Simulation summary

According to r2SCAN meta-GGA, ThSn₂ [Cmcm] has a modulus of rigidity of 43 GPa and a Young's modulus of 108 GPa. According to r2SCAN meta-GGA, Sc4As3Se [Cmmm] has a modulus of rigidity of 63 GPa and a Young's modulus of 154 GPa. At the r2SCAN+rVV10 level, RbNdSe₂ [R3̄m] shows a modulus of rigidity of 24 GPa and a Young's modulus of 59 GPa. At the r2SCAN meta-GGA level, NdCoGe₃ [I4mm] shows a modulus of rigidity of 58 GPa and a Young's modulus of 146 GPa. At the r2SCAN meta-GGA level, K₂Dy₄Cu₄Se₉ [C2/m] shows a modulus of rigidity of 30 GPa and a Young's modulus of 76 GPa. At the r2SCAN meta-GGA level, La₂SnTe [Cmcm] shows a modulus of rigidity of 28 GPa and a Young's modulus of 73 GPa. At the r2SCAN+rVV10 level, La3CdO [Imma] shows a modulus of rigidity of 34 GPa and a Young's modulus of 87 GPa. According to r2SCAN meta-GGA, MgB₁₂C₂ [Imma] has a modulus of rigidity of 227 GPa and a Young's modulus of 514 GPa. According to r2SCAN meta-GGA, Ba₃Sc₂WO₉ [P3̄m1] has a modulus of rigidity of 90 GPa and a Young's modulus of 223 GPa. According to r2SCAN meta-GGA, LaAu2In4 [Pnma] has a modulus of rigidity of 31 GPa and a Young's modulus of 83 GPa. According to r2SCAN meta-GGA, Mg₈Pt₄B [Fd3̄m] has a modulus of rigidity of 38 GPa and a Young's modulus of 100 GPa. According to r2SCAN meta-GGA, CaNi₂Zn₃ [P6/mmm] has a modulus of rigidity of 40 GPa and a Young's modulus of 105 GPa. According to r2SCAN meta-GGA, Cs₃Eu₄CdMo₈O₃₂ [P1] has a modulus of rigidity of 19 GPa and a Young's modulus of 50 GPa. At the r2SCAN meta-GGA level, K2MoS4 [Pnma] shows a modulus of rigidity of 9 GPa and a Young's modulus of 22 GPa. According to DFT (PBEsol), CaNiIn₂ [Cmcm] has a modulus of rigidity of 34 GPa and a Young's modulus of 87 GPa. According to r2SCAN+rVV10, CsAgSe₄ [P2₁2₁2₁] has a modulus of rigidity of 11 GPa and a Young's modulus of 27 GPa. At the r2SCAN+rVV10 level, AgIn₂AsSe₂ [I4̄m2] shows a modulus of rigidity of 16 GPa and a Young's modulus of 44 GPa. At the r2SCAN meta-GGA level, Ce₃Cr₂N₆ [I4/mmm] shows a modulus of rigidity of 102 GPa and a Young's modulus of 258 GPa. According to r2SCAN meta-GGA, Fe₃In₃Si₂ [P1̄] has a modulus of rigidity of 42 GPa and a Young's modulus of 106 GPa. At the r2SCAN+rVV10 level, RbBiCdTe₃ [Cmcm] shows a modulus of rigidity of 14 GPa and a Young's modulus of 34 GPa. At the r2SCAN meta-GGA level, ZrNi₂Si₂ [I4/mmm] shows a modulus of rigidity of 90 GPa and a Young's modulus of 232 GPa. According to r2SCAN+U, Li₄Mn₃V₃Sb₂O₁₆ [P1] has a modulus of rigidity of 69 GPa and a Young's modulus of 178 GPa. According to r2SCAN meta-GGA, BaAg₄As₂ [P4₂/mnm] has a modulus of rigidity of 28 GPa and a Young's modulus of 74 GPa. At the r2SCAN meta-GGA level, InGaSnO₅ [P2/m] shows a modulus of rigidity of 65 GPa and a Young's modulus of 170 GPa. According to r2SCAN meta-GGA, rocksalt LuBi has a modulus of rigidity of 40 GPa and a Young's modulus of 98 GPa. At the r2SCAN+rVV10 level, Tl2GeTe5 [P4/mbm] shows a modulus of rigidity of 13 GPa and a Young's modulus of 32 GPa. At the r2SCAN meta-GGA level, Mg₄ZnO₅ [C2/m] shows a modulus of rigidity of 119 GPa and a Young's modulus of 291 GPa. According to r2SCAN+rVV10, InGaS₃ [Cmc2₁] has a modulus of rigidity of 18 GPa and a Young's modulus of 48 GPa. According to r2SCAN meta-GGA, Ga₂Te₃ [Cc] has a modulus of rigidity of 18 GPa and a Young's modulus of 44 GPa. At the r2SCAN meta-GGA level, Y₂GaAs [Cmcm] shows a modulus of rigidity of 49 GPa and a Young's modulus of 121 GPa. According to r2SCAN meta-GGA, Hf₃N₂ [P6₃mc] has a modulus of rigidity of 121 GPa and a Young's modulus of 305 GPa. At the r2SCAN+rVV10 level, Rb₂Cu₂ZrS₄ [C2/m] shows a modulus of rigidity of 31 GPa and a Young's modulus of 78 GPa.